Calculated properties

calcium nickel ruthenium germanide (CaNiRuGe$_{2}$) (#119), neutral interstitial nitrogen, supercell size: 25 atoms, reference: pure elements / r2SCAN+rVV10 / defect formation energy 0.50 eV
Li$_{6}$S$_{2}$Se(101) (#139), 15.8 Å thick / GGA-PBEsol / EA 1.83 eV